DFT results

NbAu<sub>2</sub> (P6/mmm, #191)
functional: r2SCAN+SOC
remark: doubtful: it includes the strain energy of another functional's geometry
formation energy from the elements: -0.2 eV/atom

Sn<sub>2</sub>BiSbSeS<sub>4</sub> (Cm, #8)
functional: r2SCAN-L
remark: doubtful: it includes the strain energy of another functional's geometry
formation energy from the elements: -0.4 eV/atom